Computed values

We ran DFT-PBEsol on the Σ7 (111) twist grain boundary in diamond-cubic C (remark: not checked against measurements) and found that its grain boundary energy is 3.168 J/m².

We ran HSE06 on r2SCAN geometries on Sr_i in amorphous Al₂O₃ (+2 charge state, Fermi level at the middle of the gap, averaged over supercells using the most stable site in each) (remark: not checked against measurements; a learned potential made the glass) and found that its solution energy (against a free Sr atom) is -4.75 eV.

When the reaction Ni(Me-amd)* → Ni(CH3NC(CH3)NCH2)* + H* on Ni(111) (Me-amd: N,N'-dimethylacetamidinate) is calculated with harmonic transition-state theory on rev-vdW-DF2 (remark: this method missed its lab check on barriers), the log10 of the forward rate constant in s⁻¹ (200 °C) is 7.7, the log10 of the forward rate constant in s⁻¹ (300 °C) is 8.7, the log10 of the forward rate constant in s⁻¹ (400 °C) is 9.4 and the log10 of the backward rate constant in s⁻¹ (300 °C, per site at unit coverages) is 5.3.

We ran ωB97M-V/SMD//B3LYP-D4 with no outer waters on the aqueous equilibrium [WO2(OH)2(H2O)2] + C2H4O2 ⇌ [WO2(C2H4O2)(OH)2(H2O)] + H2O (ligand, in any protonation state: acetate) (remark: not checked against measurements, and ωB97M-V/SMD's mean absolute error on binding constants is 8.1 log units) and found that its log10 of the equilibrium constant at 25 °C is -0.1 and its standard Gibbs energy of reaction at 25 °C is 0.4 kJ/mol.

We ran r2SCAN + transition-state theory with r2SCAN vibrations on zirconium trialuminide (Al₃Zr) (space group I4/mmm) (Al-rich by 0.2 at.%, D0_23 phase) (remark: this method missed its lab check on diffusion in compounds; a lower path may exist) and found that its Arrhenius activation energy at 300 °C of the net-transport (not tracer) diffusivity of Zr (along c) is 4.97 eV, its log10 of the net-transport (not tracer) diffusivity of Zr in cm²/s at 100 °C (along c) is -67.4, its log10 of the net-transport (not tracer) diffusivity of Zr in cm²/s at 300 °C (along c) is -44.0, its log10 of the net-transport (not tracer) diffusivity of Zr in cm²/s at 400 °C (along c) is -37.5, its prefactor of the net-transport (not tracer) diffusivity of Zr (along c) is 0.5 cm²/s and its activation volume of the net-transport (not tracer) diffusivity of Zr (along c) is 1.63 atomic volumes.

We ran LC-ωPBE-D3(BJ)/SMD//B3LYP-D4 on the aqueous cleavage of the In-O bond of [In(OH)3-OSi(OH)3]⁻ (a cluster model of a silicate of In) by F⁻ (3 additional explicit water molecules, 1 M etchant, alternative to the lowest pathway found, incoming group binds to the metal first) (remark: this method missed its lab check; continuum solvation is poor at so high a charge; the metal has fewer neighbors than in many solids, so may react far more easily than its film; the metal may hold too few waters; ωB97M-V's barriers on metals are below measured ones; forms with a further bridge, which can be much lower, were left out) and found that its Gibbs energy barrier at 25 °C (largest rise from the reactants or any minimum reached first) is 50.7 kJ/mol.

We ran r2SCAN+rVV10 on the reaction Si-OH + H2O → Si-OH + H2O of one molecule with one Si-OH bond in amorphous SiO₂ with one OH group per six Si atoms (Si₃₆O₇₅H₆ model) (r(Si–O) = 1.62 Å, θ(Si–O–H) = 114°, one bond selected for low E_TS, attacked Si CN = 4 (O), leaving O CN = 1 (H) + 1 (Si)) (remark: barely checked against measurements; the glass is a bond-switching model; probably about 0.2 eV too low, to judge by coupled cluster on molecules; the highest of 2 saddles) and found that its transition-state energy (relative to the free gas and the empty glass) is 0.62 eV and its activation barrier (from the molecule's lowest state beside the bond) is 1.46 eV.

When polar orthorhombic (Pca21) ZrO2 with Si on 3.12% of the cation sites (stress-free, one quasi-random Zr31SiO64 cell) is calculated with r2SCAN+rVV10, the effective coordination number of Si is 4.9, the mean bond length of Si is 1.789 Å, the effective coordination number of Zr is 6.6, the mean bond length of Zr is 2.139 Å, the effective coordination number of O is 3.2 and the mean bond length of O is 2.117 Å.